Simulation summary

According to LAK, Au1 In1 Ni1 Pd3 [P-6m2] (remark: doubtful: it includes the strain energy of another functional's geometry) has an energy of formation of -0.11 eV/atom.

According to MACE-MPA-0 (machine-learned potential), Bi2 Cu1 Ge1 [I-42d] has a shear modulus (Hill average) of 4.75 GPa, a Young's modulus (Hill average) of 13.75 GPa, an elastic constant C11 of 48.98 GPa, an elastic constant C12 of 45.36 GPa, an elastic constant C13 of 39.60 GPa and an elastic constant C33 of 47.80 GPa.

According to LDA, Co1 Mo1 Si1 [Pnma] (remark: doubtful: it includes the strain energy of another functional's geometry) has an energy of formation of -0.56 eV/atom.

According to r²SCAN, Fe2 Ge3 Mn1 [Cmmm] has a longitudinal speed of sound in a polycrystal of 5.419 km/s, a transverse speed of sound in a polycrystal of 3.165 km/s and an elastic Debye temperature of 425.7 K.

According to GGA-PBEsol, Zr2PtNiSi4 [Cmc21] has a calculated band gap of 0.00 eV.

At the PET-OMat-S (machine-learned potential) level, Co1 Ni2 Ru2 [I4mm] (remark: without LO-TO splitting) shows a top optical phonon of 247 cm-1.

According to SevenNet-l3i5 (machine-learned potential), O6 Ta1 Ti2 [P312] has a lowest optical phonon at the zone centre (negative if imaginary) of 78.74 cm⁻¹.

According to PET-OMat-S (machine-learned potential), Au2 B1 Co1 Mg1 [P4/mmm] (remark: without LO-TO splitting) has a top optical phonon of 595 cm-1.

At the r²SCAN level, Ni2 Pt1 Si4 Ti1 [Pm] (uniaxial [001] strain of -3%) shows a density of states within about 0.2 eV of the Fermi level of 0.505 states/eV per atom, an energy relative to the unstrained cell of 5.286 meV/atom and a uniaxial stress, positive in tension of -3.928 GPa.

According to r²SCAN, Mg1 Se4 Y2 [Ama2] has an energy relative to the I-4 order of 15.55 meV/atom.

According to mBJ, ordered ZnGa1.5Al0.5O4 [R-3m] (shear strain of +1.8% between the [1-100] and [0001] directions) (remark: doubtful) has a hole mass (harmonic mean over directions) of 2.224 m_e.

According to HSE, VW3S4Te4 [P3m1] has a calculated band gap of 0.00 eV.